Simulation summary

Crystal; Symmetry; Case; Functional; Remark; Result
CO adsorbed on Si0.5Ge0.5(100)-(2×1), with one Cl on each dimer atom; -; coverage 0.82 per nm², intact; r²SCAN+rVV10; one random arrangement of the alloy; "Bader charge on the adsorbate (net, positive for electron loss) 0.00 e; adsorbate-induced shift of the vacuum level -0.01 eV"
reaction dmbd* → CH3C(CH2)C(CH2)CH2* + H* on Al-terminated RuAl(100); -; dmbd: 2,3-dimethylbutadiene; optB88-vdW//rev-vdW-DF2; the same calculation in rev-vdW-DF2 missed its lab check; "transition-state energy relative to the adsorbed reactant 1.42 eV; transition-state energy relative to the gas-phase reactant -0.67 eV"
isolated system of one neutral sulfur atom and one neutral zinc atom; -; pair energy minus the sum of the isolated-atom energies, lowest state found; scalar-relativistic ωB97M-V; not checked against measurements; "interaction energy at a separation of 1.1 Å 40.92 eV; interaction energy at a separation of 1.2 Å 26.00 eV; interaction energy at a separation of 1.3 Å 16.03 eV; interaction energy at a separation of 1.4 Å 9.355 eV; interaction energy at a separation of 1.5 Å 4.944 eV; interaction energy at a separation of 1.6 Å 2.105 eV"
interstitial F at the (211) twin boundary in θ-CuAl2; -; 1.36 solute atoms per nm²; r²SCAN + Landauer transport; "this method missed its lab check on pure metals' clean boundaries; may include another fault beside the boundary; may not be converged"; "excess specific resistance relative to the clean boundary 0.048 fΩ m²; resistance-area product 0.962 fΩ m²; electron reflection coefficient R (mean) 47.8 %; Landauer–Büttiker conductance per unit area 0.4970 ×10¹⁵ S/m²"
amorphous Si₃N₄ with surface densities of 4.3 NH₂ and 4.3 NH per nm²; -; reaction NH2* + butanal → N=C4H8* + H2O, 10 Pa gas pressure, 1.16 nm² cell; transition-state theory on optB88-vdW//r²SCAN+rVV10; "r2SCAN+rVV10 missed its lab check on sticking probabilities; its edge-sharing tetrahedra may be unusually reactive; one patch of a glass that a learned potential made; the slab has a lower form; with estimated vibrations"; "log10 of the net rate per site in s⁻¹ at 150 °C, ignoring competing reactions -11.4; log10 of the net rate per site in s⁻¹ at 250 °C, ignoring competing reactions -9.6; log10 of the net rate per site in s⁻¹ at 350 °C, ignoring competing reactions -8.3; log10 of the net rate per site in s⁻¹ at 450 °C, ignoring competing reactions -7.3"
4H-SiC (0001̄) surface with the remaining sites H-covered; -; "reaction PH2* → PH* + H* (decomposition of an adsorbed fragment; the group's H moves to a surface C atom that is two bonds from its site) at two neighbouring top atoms (C-PH2 and bare C), A = 0.98 nm² per surface cell"; r²SCAN+rVV10; -; "q_Bader of the reacting C atom at the TS -2.30 e; q_Bader of the reacting P atom at the TS 1.05 e; q_Bader of the reacting H atom at the TS -0.04 e"
formation of SiBrCH₃* and an adsorbed bromine atom from SiBr₂CH₃* on silicon-terminated C49-type TiSi₂(021) (Miller indices for a < c < b); -; -; harmonic transition-state theory on rev-vdW-DF2; "this method missed its lab check on barriers; no saddle, as the path falls straight to the products"; "decadic logarithm of the forward rate coefficient in s⁻¹ at 200 °C 10.1; decadic logarithm of the forward rate coefficient in s⁻¹ at 300 °C 10.6; decadic logarithm of the forward rate coefficient in s⁻¹ at 400 °C 11.0; log₁₀(k_−1/s⁻¹), reverse step, per site with θ = 1 for each reacting adsorbate, T = 300 °C 4.9"
the gas-phase reaction CrO2Cl2 + NH3 → CrO2Cl(NH2) + HCl; -; -; CCSD(T)//PBE0-D3(BJ); "not checked against measurements; the program warned about an electronic state"; reaction enthalpy at 298 K 14.1 kJ/mol
the gas-phase dissociative electron attachment e⁻ + Si2 → Si⁻ + Si; -; parent molecule: disilicon; ωB97M-V//ωB97X-D3(BJ); not checked against measurements; Eth (thermochemical, 0 K) 2.05 eV
perovskite polymorph of SrTiO₃; -; coherently strained (111) film, biaxial ε∥ = -1%, C2/c symmetry; DD-PBE0 on r²SCAN+rVV10 geometries; "not checked against measurements; its symmetry isn't settled"; calculated band gap Eg 3.38 eV
clean (010) facet of β-Ga₂O₃; -; reaction Ga* + Al(CH3)3(g) → [1 Al in Ga's place]* + Ga(CH3)3(g) at a top Ga atom (originally bonded to 3 O), surface area of 1.37 nm² per cell; RPBE//r²SCAN+rVV10; "not checked against measurements; the surface is metastable, as it has a lower form"; conversion-step reaction energy (negative = exothermic) -2.39 eV
isolated slab with 12 metal-atom layers built from bulk antipolar Pbca Hf₀.₅Zr₀.₅O₂ in the (210) orientation; -; indices based on a 10.0 × 5.2 × 5.1 Å unit cell, layered Hf/Zr ordering, bare surfaces; r²SCAN+rVV10; not checked against measurements; "surface energy per unit area (mean of both faces) 1.97 J/m2; excess energy over the monoclinic bulk crystal (space group P21/c) 397.5 meV per cation; parent bulk phase energy with the monoclinic (P21/c) bulk set to zero 22.0 meV per cation; size of the vacuum-level shift from one face to the other 0.19 eV"
gaseous SeF6; -; name: selenium hexafluoride; CCSD(T)//ωB97X-D3(BJ); "not checked against measurements; a large triples correction"; VIE 15.94 eV
amorphous gallium zinc oxide with an atomic Ga:Zn ratio of 2:1; -; "O atom (bonded to 2 Ga and 2 Zn; 3.12 Å from the defect) at an O vacancy (charge 0; the missing O was bonded to 1 Ga and 2 Zn; nearest metals Zn at 1.3 Å, Ga at 1.8 Å, Zn at 2.8 Å, Ga at 3.0 Å and Zn at 3.1 Å)"; LAK on r²SCAN geometries; "such values missed their lab check; a learned potential made the glass; includes a lasting rearrangement of the glass"; C_Q(¹⁷O) -2.68 MHz
Mo substitutional at the Zr site of freestanding single-layer 1T-ZrSe₂; -; -; dielectric-dependent range-separated hybrid r²SCAN; "depends on the cell's size; such values missed their lab check"; "trap level Et − Ev (+/0) 0.29 eV; trap depth Ec − Et (+/0) 1.54 eV; ε(+1/0) − E_vac -6.21 eV"
aqueous conversion of [Ga(C2H2O2S)(H2O)4]⁺ (octahedral, singlet, ligand bound by 1 carboxyl O and 1 thiol S) to [Ga(C2H2O2S)(H2O)3]⁺ (trigonal bipyramidal, singlet, ligand bound by 1 carboxyl O and 1 thiol S); -; "balanced by liquid water; ligand, in any protonation state: thioglycolate"; PBE0-D3(BJ)/SMD//B3LYP-D4 with no outer waters; not checked against measurements; Gibbs energy change under standard-state conditions at 25 °C 2.5 kJ/mol
rhodium; #225; isolated [111] nanowire with a diameter of 0.56 nm, made, 12 atoms/cell; RPBE on rescaled r²SCAN geometries; a lower magnetic state may have been missed; "highest atom-resolved magnetic moment 1.33 Bohr magnetons; lowest signed atom-resolved magnetic moment (positive along the largest moment) 1.15 Bohr magnetons; net total of the atom-resolved magnetic moments (12-atom cell) 15.07 Bohr magnetons"
anatase (titanium dioxide); -; substitutional Al impurity at the Ti site (Al_Ti), charge +1, spin 1, about Cs symmetry, nucleus: O with 3 Ti at 1.92 to 2.00 Å, 2.78 Å from the atom with the most spin, mean of 2 alike; HSE06 hybrid DFT; a lower, rearranged state exists; "Fermi contact hyperfine coupling a_iso of ¹⁷O -3.41 MHz; ¹⁷O axial hyperfine parameter b with A∥ = a + 2b -2.75 MHz; ¹⁷O quadrupole coupling constant -1.19 MHz; quadrupole asymmetry parameter 0.77; Voronoi spin population of the atom 0.030 electrons; net s-electron spin within the atom's projector augmented-wave sphere 0.001 electrons"
amorphous In-Ga-Zn-O (In:Ga:Zn = 1:4:1); -; "Ga atom (bonded to 4 O; 2.79 Å from the defect) at an O vacancy holding two H (charge +2; as one H on metal and a hydroxyl; the missing O was bonded to 1 In and 2 Ga; nearest metals Ga at 1.6 Å, Ga at 2.0 Å, In at 2.6 Å, Ga at 3.2 Å and Ga at 3.3 Å)"; LAK on r²SCAN geometries; "such values missed their lab check; a learned potential made the glass"; NQCC C_Q for Ga-71 17.5 MHz
Si(100)-(2×1), with one NH2 and one H on each dimer, and every NH2 on the same side of the row; -; band of the scissor of NH2 bonded to Si (4 modes per cell) at the reacting site before the step N-H* + MoO2Cl2 → N-MoO2Cl* + HCl, 1.2 nm² cell; GGA-PBEsol; -; intensity-weighted ⟨ν̃_harm⟩ 1501 cm-1
amorphous SiO2 with 4.1 OH per nm²; -; "reaction O-H* + RuO4 → O-RuO3(OH)* at a full inhibitor layer of butyl(dimethylamino)dimethylsilane (bound by SiMe2(nBu)(NMe2) + H* → SiC6H15* + C2H7N; 2.1 per nm²), less one molecule per cell,, 1.45 nm² cell, gas at 10 Pa"; transition-state theory on optB88-vdW//r²SCAN+rVV10; "not checked against measurements; one patch of a glass that a learned potential made; the slab has a lower form; with estimated vibrations"; log k (base 10, k in s⁻¹) for the surface reaction from the adsorbed state at 250 °C -2.1
InGaZnO₄ in the amorphous phase; -; "Ga atom (bonded to 5 O; 3.52 Å from the defect) at interstitial H (charge -1; as a hydroxyl; nearest metals Zn at 2.6 Å, Zn at 2.7 Å, In at 2.7 Å, In at 2.9 Å and Zn at 3.4 Å)"; r2SCAN meta-GGA; "such values missed their lab check; a learned potential made the glass; it may ionize in a larger cell; metals trap two of the electrons, and in HSE06 such forms are almost never as stable as charge +1"; "NQCC C_Q for Ga-71 16.5 MHz; η (EFG) 0.44"
hafnium oxide; #29; Ti–vacancy complex (Ti_Hf–v_O), lowest-energy structure taken separately for each charge; DD-r²SCAN; "the supercell may bias an open shell's anisotropy; not checked against measurements"; "biaxial strain coefficient of the formation energy ((001) plane, tensile strain positive) in charge state -1, Fermi energy at the valence-band maximum 27 meV/%; dE_f/dε (uniaxial stress ∥ [100], tensile ε > 0, q = -1, EF = E_VBM) 24 meV/%"
transition state for the gas-phase ligand-exchange reaction TiBr₄ + BCl₃ → TiBr₃Cl + BBrCl₂; -; step 1 of 2 on the singlet surface; ωB97X-D3(BJ); -; "absolute value of the imaginary frequency 114 cm-1; net Hirshfeld charge on the first reactant moiety 0.04 e"
P-doped amorphous SiO2 (PSG) with eight Si atoms for every P atom (simulation cell Si₃₂P₄O₇₄); -; reaction P-O + HF → P-F + H-O of one molecule with one P-O bond, at one 1.58 Å bond picked for a low transition state, with the attacked P bonded to 4 O, and the leaving O to 1 P and 1 Si at an angle of 137° to the bond, in the product; r²SCAN+rVV10; the glass is a bond-switching model; "atoms-in-molecules (AIM) charge on the P undergoing attack 3.78 e; net Bader charge on the departing O -1.47 e; partial charge (Bader) on the molecule's F -0.81 e; atoms-in-molecules (AIM) net charge of the transferred hydrogen 0.67 e"
alpha-alumina; -; H interstitial defect (Hᵢ), at the energy minimum of the migration path; HSE06 hybrid DFT; not checked against measurements; "V_rel (q = +1, EF = VBM) 3.1 Å³; defect relaxation volume in charge state +1 at EF = E_CBM 11.3 Å³"
SrPd3O4; Pm-3n; r2SCAN structure; r²SCAN + spin-orbit coupling + Boltzmann transport with a constant mean free path; "not checked against measurements; it has a gap, or nearly one, in some functional, so may be no metal"; "[ρ(B) − ρ(0)]/ρ(0) (orbital, B ⊥ J, mean of three axes, Bλ = 100 T nm) 4.3 %; [ρ(B) − ρ(0)]/ρ(0) (orbital, B ⊥ J, mean of three axes, Bλ = 1000 T nm) 140 %; three-axis-averaged longitudinal orbital magnetoresistance at Bλ = 100 T·nm 1.2 %; three-axis-averaged longitudinal orbital magnetoresistance at Bλ = 1000 T·nm 17 %"
amorphous In-Ga-Zn oxide (In:Ga:Zn = 4:2:3); -; "In atom (with a share of the trapped electrons; neighbours O at 2.08, 2.11 and 2.13 Å; nearest metal Zn at 2.63 Å; 3.43 Å from the defect) at interstitial H (charge -1; as a hydroxyl; nearest metals Zn at 2.3 Å, Zn at 2.3 Å, Zn at 2.5 Å, In at 2.7 Å and In at 3.1 Å)"; r2SCAN meta-GGA; "a learned potential made the glass; it may ionize in a larger cell; metals trap two of the electrons, and in HSE06 such forms are almost never as stable as charge +1"; increase in s-electron count within the atomic sphere relative to the same atom without the defect 0.15
gas-phase DEA reaction SiHF₂I + e⁻ → SiF₂I⁻ + H; -; -; CCSD(T)//ωB97X-D3(BJ); not checked against measurements; Eth (thermochemical, 0 K) 1.12 eV
gaseous SnMe2(vinyl); -; name: dimethyl(vinyl)tin; binary-encounter-Bethe (BEB) theory on Hartree-Fock orbitals with an ωB97M-V threshold; not checked against measurements; "8 eV total electron ionisation (EI) cross-section 0.189 Å²; 10 eV total electron ionisation (EI) cross-section 0.618 Å²; 12 eV total electron ionisation (EI) cross-section 1.53 Å²; 15 eV total electron ionisation (EI) cross-section 3.12 Å²; 20 eV total electron ionisation (EI) cross-section 6.62 Å²; 30 eV total electron ionisation (EI) cross-section 11.3 Å²"
zinc-blende aluminum arsenide; #216; Al-on-As antisite (Al_As), lowest-energy structure taken separately for each charge; HSE06 hybrid DFT; not checked against measurements; "hydrostatic strain-induced shift in formation energy for charge state q = 0 at ΔV/V = -1.5% 73 meV; hydrostatic strain-induced shift in formation energy for charge state q = 0 at ΔV/V = +1.5% -73 meV; E_f(ε) − E_f(0) for charge state q = 0, biaxial strain ε = -2% in the (001) plane, most favorable orientation -51 meV; E_f(ε) − E_f(0) for charge state q = 0, biaxial strain ε = +2% in the (001) plane, most favorable orientation -159 meV; change in defect formation energy at -1% strain under uniaxial stress along [110] for charge state 0, most favorable orientation 4 meV; change in defect formation energy at +1% strain under uniaxial stress along [110] for charge state 0, most favorable orientation -66 meV"
4H-SiC (P63mc) with P on 2.78% of the Si sites (1.3×10²¹ cm⁻³); -; periodic array of neutral dopants, site beside 4 C (quasi-cubic), at the undoped r2SCAN lattice, site symmetry 3m, no spin-orbit coupling; HSE06 on r²SCAN geometries; "not checked against measurements; another form is close in energy, and other methods may prefer it"; number of conduction-band electrons per donor 1